Simulation summary

zinc-blende GaP (F-43m), P on Ga's site, charge +1, spin 1/2, about C3v symmetry, nucleus: Ga with 4 P at 2.36 to 2.37 Å, 9.86 Å from the atom with the most spin, mean of 3 alike; PBEsol on HSE06 geometries (remark: the isotropic part lacks core polarization); isotropic ⁶⁹Ga hyperfine coupling a 23.5 MHz; axial ⁶⁹Ga hyperfine coupling b (A∥ = a + 2b) 0.85 MHz
tetragonal GeO2, Ru_Ge, net spin 2 μB at charge 0 and 1 μB at charge -1; DFT (r2SCAN) (remark: this method missed its lab check); transition level above valence band (0/-1) 2.27 eV; transition level below conduction band (0/-1) 0.23 eV
P-doped Σ27(115)[1-10] STGB in fcc Cu, one solute atom per 1.00 nm²; DFT (PBEsol) (remark: only its sign in r2SCAN was checked against measurements); Rice-Wang change in the work of separation per solute atom (negative if embrittling) (solute left where the cleavage finds it) -0.59 eV
amorphous In-Ga-Zn oxide (In:Ga:Zn = 1:3:2), O atom (bonded to 1 Ga and 2 Zn at 1.80 to 1.99 Å), defect-free, quenched sample 8; LAK on r2SCAN geometries (remark: such values missed their lab check; a learned potential made the glass); quadrupole coupling C_Q of ¹⁷O 3.50 MHz
initially bare β-Si3N4(10-10), after adsorbing 3.0 H per nm², 1.32 nm² cell; r2SCAN+rVV10 (remark: a rebuilt layer, which a real surface needn't reach; from a provisional projection); mean H-N ICOHP (added H bonded to 1 N) -8.60 eV; mean H-N bond order ICOBI (added H bonded to 1 N) 0.80
(10-14) surface of CoCl2 with one extra CoCl2 unit, reaction Co* + THF(g) → Co(THF)* at the added Co atom (originally bonded to 4 Cl), 1.49 nm² cell; RPBE//r2SCAN+rVV10 (remark: not checked against measurements; its electronic state is in doubt); reaction energy of the ligand's uptake -0.38 eV
3-atom W cluster on bare hexagonal La2O3(0001), lowest form found, unreacted with the surface; r2SCAN+rVV10 (remark: this method missed its lab check); binding energy per atom against isolated adatoms (positive if bound) 2.39 eV; energy to detach one atom as an isolated adatom 4.07 eV; energy per atom relative to the bulk metal 3.79 eV; binding energy per atom against free atoms (positive if bound) 4.56 eV
otherwise bare InAs(110), reaction AsH2C(CH3)3(g) + CH3* → AsHC(CH3)3* + CH4(g) (exchange with a surface group; the molecule's H atom bonds to the surface group's C atom, and the rest of the molecule stays on the surface) at a surface In atom, a neighbouring As bears H, 1.57 nm² cell; transition-state theory on HSE06-D3(BJ)//r2SCAN+rVV10 (remark: not checked against measurements); log10 of the rate constant of crossing the barrier in s⁻¹ (from the adsorbed state, 400 °C) 4.3; log10 of the rate constant of crossing the barrier in s⁻¹ (from the adsorbed state, 550 °C) 5.7; log10 of the rate constant of crossing the barrier in s⁻¹ (from the adsorbed state, 700 °C) 6.7
Ru(CO)5 on CO-precovered Ru(0001) (7.5 CO/nm²), 1.59 nm² cell; rev-vdW-DF2 (remark: a ligand is bound by another atom than usual; an adsorbed state may be short-lived); net Bader charge on the adsorbate -1.28 e; work function change on adsorption -0.05 eV; highest harmonic wavenumber of the adsorbate 2041 cm-1
bare WC(0001), ending in W, ordered monolayer of the thiol C10H5F17S (R-SH → RS* + ½ H2, R = 1H,1H,2H,2H-perfluorodecyl), 2.73 molecules per nm², 1 per cell; BEEF-vdW on rev-vdW-DF2 geometries (remark: this kind of calculation missed its lab check; such changes were mostly too negative); change in work function on coating -1.26 eV
HF-induced cleavage of the Si-C bond of SiF3-CH2Cl in water (cluster model of an as-deposited or plasma-treated low-k film), 3 further explicit waters, etchant at 1 mol/L, associative path; ωB97M-V/C-PCM//B3LYP-D4 (remark: this method missed its lab check); Gibbs energy barrier at 25 °C (largest rise from the reactants or any minimum reached first) 137.3 kJ/mol; log10 of the Eyring rate per bond in s⁻¹ (25 °C, 1 mol/L of etchant) -11.3
non-crystalline InGaZnO4 formed by cooling at 3 kelvin per picosecond, O vacancy holding one H (charge 0; as H on metal; the missing O was bonded to 1 In and 2 Ga; nearest metals Ga at 1.8 Å, Ga at 2.2 Å, In at 2.4 Å, In at 3.2 Å and In at 3.7 Å); HSE06 on r2SCAN geometries (remark: not checked against measurements; a learned potential made the glass; it may ionize in a larger cell; this form is never the stable one in HSE06); standard deviation of the whole ESR pattern from In, Ga and H hyperfine splittings 168.7 mT; standard deviation of the whole ESR pattern from In, Ga and H hyperfine splittings (without the nucleus that adds most) 27.3 mT; participation ratio of the spin (as a share of a cell of about 170 atoms) 0.022
gaseous B(NH2)(NHtBu)2, name: aminobis(tert-butylamino)borane; B2GP-PLYP-D3(BJ)//ωB97X-D3(BJ); vertical ionization energy 7.90 eV
uncovered (111) face of platinum, surface Pt atom (bonded to 9 Pt, and to Mo of the adsorbate; 0.2 Å above the adsorbate-free surface's top heavy atom) beside the adsorbed product of the step MoF6 → MoF5* + F*, coverage 0.94 per nm²; RPBE ΔSCF on r2SCAN+rVV10 geometries (remark: its lab check passed, but had no case like this; the program warned about the relaxation's electronic state; the product may have lower forms); core-level Pt 4f7/2 binding energy (from the Fermi level, calibrated to one measured line) 71.60 eV; core-level Pt 4f7/2 binding-energy shift (relative to the substrate's own line) 0.54 eV
monoclinic ZrO2 (P2_1/c, no. 14), Hf_Zr-Mg_Zr, charge 0; DFT (r2SCAN); Bader charge of O (one atom 1.3 Å from the defect's centre) -1.38 e; Bader charge of O (one atom 1.4 Å from the defect's centre) -1.38 e; Bader charge of O (one atom 2.4 Å from the defect's centre) -1.30 e; Bader charge of O (mean over 2 atoms 2.9 Å from the defect's centre, the lower in value of 2 sorts there) -1.37 e; Bader charge of O (mean over 2 atoms 2.9 Å from the defect's centre, the higher in value of 2 sorts there) -1.31 e; Bader charge of O (one atom 3.0 Å from the defect's centre) -1.36 e
ordered Hf0.5Zr0.5O2 (Pc, no. 7), C_O-La_Hf, polar orthorhombic phase, Hf and Zr in alternate (001) planes, charge 0, spin 1/2, on the O site with 2 Hf and 2 Zr at a mean 2.19 Å, about C1 symmetry, nucleus: O with 2 Hf at 2.02 to 2.23 Å and 1 Zr at 2.14 Å, 2.83 Å from the atom with the most spin; r2SCAN on HSE06 geometries (remark: this charge is never the stable one; in a test radical the isotropic part was over 25% off the all-electron value); isotropic ¹⁷O hyperfine coupling a -8.83 MHz; axial ¹⁷O hyperfine coupling b (A∥ = a + 2b) -3.83 MHz
SH-treated Ga dangling bond (N3 back-bonded) near the SiO2/Al0.25Ga0.75N interface on the polar faces, 0.6 Å into the Al0.25Ga0.75N from interface 1, the metal face, (0001), of Al0.25Ga0.75N against SiO2; hybrid DFT (HSE06) (remark: one site in one model; shallow levels aren't counted; a lower structure may be missing; the passivant also bonds to other atoms; the passivant doesn't stay bonded at the defect; the defect moves or rebonds away from this site; a nearby site is lower; a lower state of another sort isn't counted; its depth differs with its charge); stable charge with the Fermi level at the VBM of Al0.25Ga0.75N 2 e; stable charge with the Fermi level at the CBM of Al0.25Ga0.75N 0.00 e
amorphous oxide with a metal composition of In:Ga:Zn = 1:1:2, In atom (bonded to 5 O; to 6 O without the defect; 2.33 Å from the defect) at an O vacancy (charge +2; the missing O was bonded to 2 In and 2 Zn; nearest metals Zn at 2.3 Å, In at 2.3 Å, In at 2.3 Å, Zn at 2.8 Å and Zn at 3.2 Å); HSE06 on r2SCAN geometries (remark: such values missed their lab check, which had only other elements; a learned potential made the glass); quadrupole coupling C_Q of ¹¹⁵In 262 MHz
a free-standing (111) film of 2 cation layers cut from polar orthorhombic (Pca21) HfO2, polar axis c, with 4 × (O replaced by 2 F) on each face per 45 Å² cell; r2SCAN on r2SCAN+rVV10 geometries (remark: not checked against measurements; includes the effect of the field from its faces' net charge; it may have no barrier to the lower form; only metastable); excess energy per surface area (mean of both faces, relative to the crystal and free HF and H2O at 0 K) -0.844 J/m²; energy relative to the bulk monoclinic (P21/c) phase and free HF and H2O at 0 K -529.9 meV per cation; energy change from the bare film (per O replaced by 2 F, taking up HF and giving off H2O, negative if favorable) -1.547 eV
AlN, B_Al-Mg_Al, charge -1; DFT (r2SCAN); Bader charge of N (one atom 3.4 Å from the defect's centre) -2.37 e; Bader charge of Al (one atom 3.5 Å from the defect's centre) 2.40 e; Bader charge of N (one atom 3.5 Å from the defect's centre) -2.40 e; Bader charge of Al (mean over 3 atoms 4.0 Å from the defect's centre) 2.39 e; Bader charge of Al (one atom 4.1 Å from the defect's centre) 2.40 e; Bader charge of Al (one atom 4.2 Å from the defect's centre) 2.40 e
alpha-quartz SiO2, Al_Si-Al_Si, in its lowest form at each charge; hybrid DFT (HSE06) (remark: the supercell may bias an open shell's anisotropy; not checked against measurements); transition level above the valence band top at a hydrostatic volume change of -1.5% (0/-1) 1.137 eV; transition level above the valence band top at a hydrostatic volume change of +1.5% (0/-1) 1.170 eV; transition level above the valence band top at -2% biaxial strain in the (001) plane (0/-1) 1.046 eV; transition level above the valence band top at +2% biaxial strain in the (001) plane (0/-1) 1.238 eV; transition level above the valence band top at -1% strain under uniaxial stress along [100] in the most favourable orientation (0/-1) 1.159 eV; transition level above the valence band top at +1% strain under uniaxial stress along [100] in the most favourable orientation (0/-1) 1.180 eV
Ag(111) slab, initially bare, with O surface coverage of 4.6 atoms per square nanometre, 0.86 nm² cell; r2SCAN+rVV10 (remark: a rebuilt layer, which a real surface needn't reach); number of broken back bonds in the cell 3
oxygen vacancy after H addition in the near-interface region of Al2O3 (amorphous) on In2O3(001) (bixbyite), 0.0 Å into the amorphous Al2O3 from interface 2; DFT (r2SCAN) (remark: one site in one model; includes a wider rearrangement of the stack; a lower structure may be missing; the passivant doesn't stay bonded at the defect; its depth differs with its charge; not checked against measurements); binding energy (positive if bound) relative to interstitial H 4.9 Å into the amorphous Al2O3 (Fermi level at the CBM of bixbyite In2O3) 0.31 eV
amorphous GeS2 network, one N2 molecule, at one cell's lowest site, centred 3.78 Å from the nearest atom of the undisturbed glass, closest contact N to S 3.28 Å; r2SCAN+rVV10 (remark: not checked against measurements; a learned potential made the glass); solution energy (from the free gas, negative if bound) -0.29 eV; zero-point correction to the solution energy 0.02 eV